DFT results

Calculations on Bi substituting for Sn in a sheet of Sn2GeS2Se4 (7.14% Bi) with r2SCAN yield a distance between the outermost atomic planes of 3.138 Å, a mean dopant–neighbour distance over the 6 closest atoms of 2.766 Å and a change in the in-plane area per atom of 0.538 %. Calculations on Sr<sub>5</sub>CaZn<sub>6</sub> (space group #65) with PET-MAD-S 1.6 (machine-learned potential) yield an isotropic shear modulus μ (Hill approximation) of 19.69 GPa, a Young's modulus (Voigt–Reuss–Hill average) of 48.37 GPa, a Poisson's ratio (Voigt–Reuss–Hill average) of 0.228, a longitudinal wave velocity of the polycrystalline aggregate of 3.630 km/s, a polycrystalline shear wave velocity of 2.154 km/s and a Debye temperature from elastic constants of 232.8 K. Calculations on the (001) facet of Co<sub>4</sub>Ni<sub>5</sub> (space group #139) (thickness t = 3.5 Å) with HSE06 (remark: doubtful: the run may have ended in a false, metastable or unconverged electronic or spin state) yield a magnetic moment of 1.47 μB/atom. With r2SCAN+D3(BJ), we obtain for Ag<sub>2</sub>CdP<sub>2</sub>S<sub>6</sub> (space group #15) a harmonic mean of the directional hole effective masses of 1.151 m_e. With r2SCAN, we obtain for the (11-20) surface of Co4PdNi (space group P3m1) (6.3 Å film) a mean density of states in a window of roughly ±0.2 eV centred on E<sub>F</sub> of 0.808 states/eV per atom, a spin polarisation of the electronic states near the Fermi level of -66.55 % and a highest spin magnetic moment among all atomic sites of 2.175 Bohr magnetons. Calculations on Cu<sub>2</sub>CdSiS<sub>2</sub>Se<sub>2</sub> (space group #1) with PBEsol (remark: doubtful: it relaxed to a cell whose proportions differ from the given one's by over 8%) yield an average volume per atom of 20.2 A^3/atom. With r2SCAN+SOC, we obtain for neutral antisite calcium on the indium sublattice (CaIn) in CaIn<sub>3</sub> (space group #194) (24-site supercell, μ_Ca at the Ca-rich limit) (remark: doubtful: it includes the strain energy of another functional's geometry) a defect formation enthalpy ΔH<sub>f</sub> of -0.72 eV. With optB88-vdW, we obtain for a neutral Pt interstitial in MgLaPt4Al2 (space group R-3m) (32-atom cell, from the pure elements) (remark: doubtful: it includes the strain energy of another functional's geometry) a defect formation enthalpy ΔH<sub>f</sub> of 0.68 eV. With HSE06, we obtain for a (110) film of Rh5Ni (about 8 Å thick ({100} on the underlying cubic axes), with Pt for the outermost Ni) a work function Φ of 5.33 eV. With PBEsol, we obtain for GeSi<sub>8</sub>C (space group #160) a ΔH<sub>f</sub> of 0.20 eV atom⁻¹. With r2SCAN+SOC, we obtain for tellurium (space group #221) a mean density of states in a window of roughly ±0.2 eV centred on E<sub>F</sub> of 0.549 states/eV per atom and an average v<sub>F</sub> of 14.76 10⁵ m/s. Calculations on a nitrogen-on-sulfur substitution (NS) (site 1 of 6) in Hg<sub>2</sub>Zn<sub>5</sub>S<sub>6</sub>Se (space group #8) (x_N = 16.7%) with r2SCAN yield a length of lattice vector a of 12.86 Å, a length of lattice vector b of 3.715 Å, a lattice parameter c of 11.83 Å, a mean dopant–neighbour distance over the 4 closest atoms of 2.045 Å and an atomic volume change ΔΩ/Ω<sub>0</sub> of -6.952 %. With v2-sregTM, we obtain for neutral interstitial tin (Sn<sub>i</sub>) in Sc<sub>2</sub>SnN (space group #194) (32-atom supercell) a mean density of states in a window of roughly ±0.4 eV centred on E<sub>F</sub> of 0.388 states/eV per atom. With M06-SX, we obtain for Sc4Ir7Ge6 (space group Im-3m) a mean density of states in a window of roughly ±0.4 eV centred on E<sub>F</sub> of 0.285 states/eV per atom. With PBEsol, we obtain for the (100) facet of Ir<sub>8</sub>Rh<sub>2</sub>Co (space group #12) (thickness t = 13.2 Å) a surface energy per unit area of 3.24 J/m2. With PBEsol, we obtain for stannite copper cadmium germanium sulfide a calculated widest gap in the density of states around E<sub>F</sub> of 0.417 eV and a calculated energy separation between the highest filled and lowest empty states of 0.417 eV. In experiments on Cu2CdGeS4 (orthorhombic, Pmn21), the band gap is 2.05 eV. With PET-MAD-S 1.6 (machine-learned potential), we obtain for Ga<sub>2</sub>S<sub>5</sub> (space group #87) an average volume per atom of 21.1 A^3/atom. Calculations on Ta substituting for Cr (site 1 of 2) in SrCr4Se8 (space group R-3m) (1 in 8) with PBEsol yield a mean density of states in a window of roughly ±0.4 eV centred on E<sub>F</sub> of 0.407 states/eV per atom, a spin polarisation of the electronic states near the Fermi level of 66.82 %, a total spin moment m<sub>s</sub> of the cell of 19.15 Bohr magnetons and a highest spin magnetic moment among all atomic sites of 2.757 Bohr magnetons. With HSE06, we obtain for the (110) surface of Zr4CoAg (space group P4/mmm) (6.8 Å film) a calculated band-gap energy of 0.00 eV. With OFR2, we obtain for neutral interstitial carbon (C<sub>i</sub>) in YNi<sub>2</sub>Ga (space group #194) (32-atom supercell, referenced to the pure elements) (remark: doubtful: it includes the strain energy of another functional's geometry) a defect formation enthalpy ΔH<sub>f</sub> of 0.40 eV. Calculations on the (110) facet of V<sub>3</sub>PdCu (space group #107) (thickness t = 4.2 Å) with optPBE-vdW yield a work function Φ of 4.62 eV. With r2SCAN+D3(BJ), we obtain for VSnSe4 (space group P2/m) a mean density of states in a window of roughly ±0.4 eV centred on E<sub>F</sub> of 0.518 states/eV per atom, a spin polarisation of the electronic states near the Fermi level of 58.69 % and a highest spin magnetic moment among all atomic sites of 1.470 Bohr magnetons. With LDA, we obtain for the (10-10) facet of Cd<sub>5</sub>ZnTe<sub>6</sub> (space group #157) (thickness t = 20.4 Å) a VBM depth below vacuum of 5.32 eV. Calculations on a neutral selenium monovacancy (VSe) in Ba<sub>4</sub>BiSe<sub>2</sub> (space group #141) (28-atom supercell, referenced to the pure elements) with BEEF-vdW (remark: doubtful: it includes the strain energy of another functional's geometry) yield a defect formation enthalpy ΔH<sub>f</sub> of 4.48 eV. With r2SCAN, we obtain for the (100) facet of Ba<sub>4</sub>CaF<sub>10</sub> (space group #87) (thickness t = 9.5 Å) a calculated band-gap energy of 4.54 eV. Calculations on the (110) facet of Tl<sub>4</sub>InBr<sub>5</sub> (space group #87) (thickness t = 22.0 Å) with HISS+SOC yield a calculated minimum vertical band gap of 2.674 eV. Calculations on a cadmium-on-silicon substitution (CdSi) in FeB-type titanium monosilicide (space group #62) (substituted fraction x = 1/16) with HSE03+SOC yield a mean density of states in a window of roughly ±0.4 eV centred on E<sub>F</sub> of 0.375 states/eV per atom. With r2SCAN-L, we obtain for a neutral copper monovacancy (VCu) in Pt<sub>2</sub>CuAl (space group #139) (32-atom supercell) a mean density of states in a window of roughly ±0.4 eV centred on E<sub>F</sub> of 0.271 states/eV per atom. Calculations on TiNbPdZn (space group #99) with PBEsol yield a second-order elastic constant C<sub>13</sub> of 128.7 GPa, a second-order elastic constant C<sub>33</sub> of 232.7 GPa, a second-order elastic constant C<sub>44</sub> of 65.28 GPa, a Poisson's ratio (Voigt–Reuss–Hill average) of 0.372, a longitudinal wave velocity of the polycrystalline aggregate of 5.117 km/s and a polycrystalline shear wave velocity of 2.309 km/s. Calculations on the (10-10) facet of Nb<sub>3</sub>V<sub>3</sub>Pt<sub>2</sub> (space group #155) (thickness t = 6.1 Å) with PBEsol yield a work function Φ of 4.14 eV. Calculations on a bismuth-on-tellurium substitution (BiTe) (next to 3 Ga) in a sheet of In<sub>2</sub>Ga<sub>4</sub>Te<sub>3</sub>S<sub>3</sub> (substituted fraction x = 1/9) with PBEsol (remark: doubtful) yield a substitution energy E<sub>sub</sub> of 1.27 eV. Calculations on V<sub>4</sub>CrMn<sub>3</sub> (space group #123) with BEEF-vdW (remark: doubtful: the average over energy may be far from the value at the Fermi level itself, and can even change the other way) yield a mean density of states in a window of roughly ±0.4 eV centred on E<sub>F</sub> of 0.601 states/eV per atom.